First-principles data

crystal & space group & method & formation energy [eV/atom] \\
\hline
Cs$_{4}$ZnO$_{3}$ & C2/c & PBE & -1.17 \\